DFT results

Calculations on Se_N in h-boron nitride [P63/mmc] with r²SCAN+rVV10 with HSE06 band edges (remark: this method missed its lab check) yield a most positive stable charge state of 1 e and a minimum stable charge state of -1 e.
Calculations on the gas-phase DEA channel ZnCl2(C2H4) + e⁻ → ZnCl2⁻ + C2H4 with B2GP-PLYP-D3(BJ)//ωB97X-D3(BJ) (remark: not checked against measurements) yield a 0 K thermochemical limit for the reaction of -0.75 eV.
Calculations on an In atom (neighbours O at 2.07, 2.07, 2.16, 2.22 and 2.35 Å; nearest metal Zn at 3.16 Å; 4.99 Å from the defect) at an O vacancy (charge +1; the missing O was bonded to 2 In and 2 Zn; nearest metals Zn at 1.8 Å, In at 2.1 Å, Zn at 2.2 Å, In at 2.9 Å and Zn at 3.0 Å) in a-In-Zn-O (cation ratio In:Zn = 1:3) with DFT (r2SCAN) (remark: a learned potential made the glass; it may ionize in a larger cell; this form is never the stable one in HSE06) yield a s-projected atomic spin population (PAW sphere) of 0.001 electrons, a l = 1 projected spin population in the atom's PAW augmentation sphere of 0.002 electrons and a d spin density integrated over the atom's PAW sphere of 0.001 electrons.
Calculations on a freestanding (011)-oriented ZrO2 thin film 4 cation layers thick, cut from the ferroelectric orthorhombic Pca2_1 phase (polar axis c, with 3 H2O taken up on each face and 1 × (H⁺ taken off on the positive face and H⁺ added on the negative face) per 38 Å² cell) with r²SCAN+rVV10 (remark: not checked against measurements) yield an avg. bond length (cation layer no. 1 from the +P surface) of 2.124 Å, an avg. bond length (cation layer no. 2 from the +P surface) of 2.156 Å, an avg. bond length (cation layer no. 3 from the +P surface) of 2.148 Å and an avg. bond length (cation layer no. 4 from the +P surface) of 2.128 Å.
With PBEsol ΔSCF on r²SCAN geometries, we obtain for V_N in wurtzite gallium mononitride (charge +1, atom: Ga with 3 N at 1.93 to 1.94 Å, 1.9 Å from the defect) (remark: such values missed their lab check, which had only other elements) an EB(Ga 2p) − EB(Ga 2p, perfect crystal) of 0.60 eV.
Calculations on the C_N-V_N associate in β-trisilicon tetranitride (charge +2, on the N site with 3 Si at 1.73 Å and the N site with 3 Si at 1.73 to 1.74 Å) with DFT (r2SCAN) yield a net atomic charge from Bader analysis for one Si atom 1.5 Å from the center of the defect of 2.81 e, a net atomic charge from Bader analysis for one Si atom 2.6 Å from the center of the defect of 2.96 e, a mean Bader charge per atom for 2 N atoms lying 2.6 Å from the defect center of -2.32 e, a mean Bader charge per atom for 2 Si atoms lying 2.7 Å from the defect center of 3.03 e, a mean Bader charge per atom for 2 N atoms lying 2.8 Å from the defect center of -2.30 e and a mean Bader charge per atom for 2 N atoms lying 3.1 Å from the defect center of -2.31 e.
Calculations on Al(N(CH3)2)Cp adsorbed on Al-terminated Al3Ta(110) with rev-vdW-DF2 (remark: this method missed its lab check) yield a formation energy taking Al(s), CH4(g), NH3(g) and H2(g) as the reference states of 5.49 eV.
Calculations on the gas-phase reaction PH2(NiPr2) → PH2(NHiPr) + propene with transition-state theory on r²SCAN-D4//PBE0-D3(BJ) (remark: not checked against measurements) yield a log10 of the high-pressure-limit rate constant in s⁻¹ at 200 °C of -15.8, a log10 of the high-pressure-limit rate constant in s⁻¹ at 300 °C of -10.6 and a log10 of the high-pressure-limit rate constant in s⁻¹ at 400 °C of -7.0.
Calculations on the second intermediate (IM2) in Si-N bond cleavage by H3PO4(aq) in silicon nitride modeled as the cluster Si(NH2)F2-N(SiH3)2 (3 further explicit waters, etchant at 1 mol/L, associative path; at this point: adduct) with ωB97M-V/SMD//B3LYP-D4 yield a WBI of the Si–N bond to the leaving group of 0.79, a central Si atomic charge (IAO) of 1.90 e, an IAO charge on the leaving N of -1.31 e and a Si–O Wiberg index for the newly created bond of 0.65.
Calculations on H interstitial in amorphous Ga-Zn-O (Ga:Zn = 1:5) (150-atom sample no. 5) with HSE06 (relaxed in HSE06) + transition-state theory with r²SCAN prefactors (remark: a learned potential made the glass; the activation energy is too high, to judge by measurements) yield a log10 of the defect diffusion coefficient in cm²/s at 100 °C, with the Fermi level at the CBM and trapping at charge -1 of -18.2, a log10 of the defect diffusion coefficient in cm²/s at 200 °C, with the Fermi level at the CBM and trapping at charge -1 of -14.3, a log10 of the defect diffusion coefficient in cm²/s at 300 °C, with the Fermi level at the CBM and trapping at charge -1 of -11.8 and a log10 of the defect diffusion coefficient in cm²/s at 400 °C, with the Fermi level at the CBM and trapping at charge -1 of -10.1.
Calculations on an O atom (bonded to 1 In, 1 Ga and 2 Zn; 3.93 Å from the defect) at interstitial H (charge +1; as a hydroxyl; nearest metals Zn at 2.3 Å, Zn at 2.6 Å, In at 2.6 Å, In at 2.6 Å and Ga at 2.8 Å) in amorphous In-Ga-Zn-O (In:Ga:Zn = 5:1:3) with DFT (r2SCAN) (remark: such values missed their lab check; a learned potential made the glass) yield a nuclear quadrupole coupling constant C_Q of ¹⁷O of -2.58 MHz and an asymmetry parameter η of the electric field gradient tensor of 0.45.
With DFT (r2SCAN), we obtain for an O atom (neighbours In at 2.07 Å (which has 4 O), In at 2.08 Å (5 O), In at 2.10 Å (6 O); 3.32 Å from the defect) at an O vacancy (charge +1; the missing O was bonded to 3 In; nearest metals In at 2.1 Å, In at 2.1 Å, In at 2.5 Å, Zn at 2.9 Å and In at 3.3 Å) in amorphous In-Ga-Zn-O (In:Ga:Zn = 4:2:3) (remark: a learned potential made the glass; it may ionize in a larger cell; this form is never the stable one in HSE06) a s-projected atomic spin population (PAW sphere) of 0.007 electrons and a l = 1 projected spin population in the atom's PAW augmentation sphere of 0.050 electrons.
With HSE06 on r²SCAN geometries, we obtain for an O atom (bonded to 2 Ga and 1 Zn; 3.70 Å from the defect) at interstitial H (charge +1; as a hydroxyl; nearest metals Zn at 2.3 Å, Ga at 2.4 Å, Zn at 2.6 Å, Zn at 2.8 Å and Ga at 3.1 Å) in a-Ga-Zn-O (cation ratio Ga:Zn = 2:1) (remark: such values missed their lab check; a learned potential made the glass) a nuclear quadrupole coupling constant C_Q of ¹⁷O of 5.46 MHz.
Calculations on wurtzite GaN containing 8.33 at.% lanthanum relative to total cations ((0001) film at -2% biaxial strain, one quasi-random Ga44La4N48 cell, single domain) with DFT (LDA) (remark: the same calculation in r2SCAN+rVV10 missed its lab check) yield a d33,f along the film normal of 1.99 pm/V.
With r²SCAN ΔSCF, we obtain for the F_O-F_O associate in hafnium zirconate (HfZrO4) [Pc] (polar orthorhombic phase, Hf and Zr in alternate (001) planes, charge -2, on the O site with 2 Zr at 2.04 to 2.16 Å and 1 Hf at 2.13 Å and the O site with 2 Zr at 2.03 to 2.16 Å and 1 Hf at 2.13 Å, atom: F with 1 Hf at 2.10 Å, 2 Zr at 2.12 to 2.31 Å, 4 O at 2.45 to 2.72 Å and 1 F at 2.53 Å, part of the defect) (remark: such values missed their lab check, which had only other elements) a F 1s binding energy minus that of fluorine substituting for oxygen in charge state +1 of -0.64 eV, an initial-state term of ΔEB(F 1s) (reference: F on the O site, defect charge +1) of -0.48 eV and a final-state component of the F 1s CLS (vs. F_O with q = +1) of -0.16 eV.
With DFT (r2SCAN), we obtain for bcc Mo Σ5 (310)[001] symmetrical tilt grain boundary with Sn impurity (one solute atom per 0.78 nm²) (remark: only its sign was checked against measurements) an effect of solute on work of separation, per solute atom, Rice-Wang (positive = cohesion-enhancing, negative = embrittling), ground-state solute site on either fracture surface of -2.23 eV and a change in work of separation per unit area (solute at its most stable site on either fracture surface) of -0.46 J/m².
With r²SCAN+rVV10, we obtain for a single adatom of Cu on Co(0001) with one quarter of its top-layer sites taken by Al (remark: this method missed its lab check on metal adatoms; the added element's arrangement is assumed) a ΔE_ads from the free atom (negative = exothermic) of -3.356 eV.
Calculations on S_As in zinc-blende aluminium arsenide [F-43m] (charge +1, no free-carrier scattering, 1e20 defects/cm³) with HSE06 (partly with r²SCAN force constants) + T-matrix and Boltzmann transport (remark: the same calculation in r2SCAN missed its lab check on dopants that give free carriers; the defect's scattering is probably a little low) yield a relative decrease in lattice thermal conductivity κL at 300 K of 38 % and an increase in thermal resistivity at 300 K of 6.2 m K/kW.
With r²SCAN+rVV10 on rev-vdW-DF2 geometries, we obtain for an ordered monolayer of the phosphonic acid C2H7O3P (R-PO(OH)2 → RPO3H* + H*, R = ethyl, H* on a surface anion) on pristine (0001) face of the α polymorph of Al2O3 (5.11 molecules per nm², 1 per cell) (remark: this kind of calculation missed its lab check; such changes were mostly too negative; protons moved, so the layer isn't quite the equation's product; includes a rearrangement of the surface) a work function shift relative to the uncoated surface, from the vacuum potential step in the absence of band bending of -0.05 eV.
Calculations on the initial uptake of HfCl4 after the inhibitor hexafluoroacetylacetone (enol) (100 Pa; a full layer wherever it stays) on bare W(110) vs. a-SiO2 (4.1 OH/nm²) (precursor at 10 Pa) with transition-state theory on r²SCAN+rVV10 (no better than guessing on published processes) (remark: this method missed its lab check on sticking probabilities; first steps on ideal surfaces, not a film's selectivity; one patch of a glass that a learned potential made; the limits are for a further step that takes 1 s or no time; the slab has a lower form; this approach missed its lab check on selectivity; uptake on W(110) is rough) yield a lower bound on log10 of the ratio of uptake rates, W(110) to SiO2, at 250 °C of -2.5, a lower bound on log10 of the ratio of uptake rates, W(110) to SiO2, at 350 °C of -4.9, an upper limit of log10(R_W(110)/R_SiO2) for uptake at 250 °C of 0.0 and an upper limit of log10(R_W(110)/R_SiO2) for uptake at 350 °C of 0.0.
Calculations on an adlayer of chd on Ir(111) (1.61 nm² cell, chd: 1,3-cyclohexadiene) with rev-vdW-DF2 (remark: not checked against measurements; a forced packing, past saturation) yield an average binding energy per adsorbate at 3.1 per nm², with negative meaning bound of -1.69 eV and an average binding energy per adsorbate at 5.0 per nm², with negative meaning bound of -0.39 eV.
With DFT (PBEsol), we obtain for ZrO2 (polar orthorhombic, Pca2_1) with Y on 6.25% of cation sites and O-site vacancies of which 1.56% of O sites are compensating and 3.12% uncompensated (stress-free, one quasi-random Zr30Y2O61 cell) (remark: not checked against measurements) a computed energy band gap (counting any defect levels) of 0.92 eV.
Calculations on a Si dangling bond (backed by two O and one Ge) with added H near the interface of SiO2 on Ge(001) (1.1 Å into the amorphous SiO2 from interface 2) with hybrid DFT (HSE06) (remark: one site in one model) yield a spin-only total magnetic moment of the supercell, charge state 0 of 0.00 μB.
With r²SCAN+rVV10, we obtain for SiH2(NEt2)2 adsorbed on TiN(111), with a full layer of O in the places of the next N (coverage 0.68 per nm², reacted: its Si on 1 O, rearranged, and in the adsorbate 1 Si-H bond opened and 1 N-H bond formed) (remark: not checked against measurements; an idealized termination; other products may be lower) an energy change on reactive adsorption of the gas-phase molecule (negative if exothermic) of -2.49 eV.